First-principles data

At the DFT-r2SCAN level, the (100) ordered NiGe0.5Si0.5 surface [P2_1] (4.5 Å film) shows an E_surf of 0.72 J m⁻². According to PET-OMat-S (machine-learned potential), the (010) monoclinic yttrium niobate surface (5.5 Å film) has an E_surf of 1.01 J m⁻². According to DFT-PBE, the (001) rock-salt tin selenide surface (9.0 Å film) has an E_surf of 0.21 J m⁻². According to DFT-PBE, the (110) surface of aluminum antimonide (AlSb) (10.9 Å film) (remark: doubtful: it includes the strain energy of another functional's geometry) has an E_surf of 0.59 J m⁻². According to PW91, the (010) Al6As2PSb3 surface [Cm] (18.7 Å film) (remark: doubtful: it includes the strain energy of another functional's geometry) has an E_surf of 0.55 J m⁻². According to DFT-PBE, the (110) surface of rock-salt LiCl [Fm-3m] (9.1 Å film) has an E_surf of 0.31 J m⁻². According to LAK, the (11-20) ZnHgSeTe surface [P3m1] (4.3 Å film) (remark: doubtful: it includes the strain energy of another functional's geometry) has an E_surf of 0.17 J m⁻². According to DFT-PBEsol, the (100) surface of HfTa4C5 [C2/m] (18.2 Å film) has an E_surf of 3.92 J m⁻².